Calculated properties

amorphous In-Ga-Zn oxide (In:Ga:Zn = 1:4:1), Ga atom (with a share of the trapped electrons; neighbours O at 1.87, 1.94 and 1.95 Å; nearest metal Ga at 2.46 Å; 1.35 Å from the defect) at an O vacancy (charge 0; the missing O was bonded to 3 Ga; nearest metals Ga at 1.4 Å, Ga at 1.7 Å, Ga at 2.0 Å, Ga at 3.3 Å and Ga at 3.7 Å) by r²SCAN ΔSCF (remark: not checked against measurements; a learned potential made the glass; includes a lasting rearrangement of the glass) → ΔE_B(Ga 2p) with respect to the pristine-film Ga average -0.10 eV
a-GaZnO (Ga:Zn = 5:1), Ga atom (with a share of the trapped electrons; neighbours O at 1.85, 1.86 and 1.90 Å; nearest metal Ga at 2.39 Å; 3.2 Å from the defect) at interstitial H (charge -1; as a hydroxyl; nearest metals Ga at 2.5 Å, Ga at 2.5 Å, Ga at 2.5 Å, Zn at 2.6 Å and Ga at 3.2 Å) by r²SCAN ΔSCF (remark: not checked against measurements; a learned potential made the glass; metals trap two of the electrons; without the cell's charged background, about 0.2 eV higher per unit of positive charge) → ΔE_B(Ga 2p) with respect to the pristine-film Ga average -0.77 eV